First-principles data

- hexagonal TiWAl (P-6m2): r2SCAN meta-GGA N(EF) 0.398 states/eV per atom, mean Fermi speed 5.317 10⁵ m/s
- tetragonal MnCoNi6 (P4/mmm), -0.8% biaxial strain in the (001) plane: AM05 N(EF) 1.191 states/eV per atom, spin polarization ratio near the Fermi energy -62.72 %, largest atomic spin magnetic moment 3.041 μ_B
- rhombohedral Si2CGe (R3m), +3% uniaxial strain along [0001]: DFT (PBEsol) N(EF) 0.257 states/eV per atom, E(ε) − E(0) 8.386 meV atom⁻¹, σ (uniaxial, tension positive) 5.338 GPa
- cubic potassium metaantimonate (Pm-3m), at 2 GPa: DFT (PBEsol) N(EF) 0.111 states/eV per atom, Voigt–Reuss–Hill shear modulus 119.9 GPa, VRH Young's modulus 285.2 GPa, ν (Hill average) 0.189, speed of sound (longitudinal, polycrystalline) 7.491 km/s, vt (polycrystal) 4.638 km/s